Simulation summary

crystal	space group	theory	remark	energy of mixing from Rb2NbSeCl5 and Rb2NbSeBr5 in the I4mm structure [meV/atom]
BrCl$_4$NbRb$_2$Se	I4mm	HSE	doubtful: it includes the strain energy of another functional's geometry	-5.096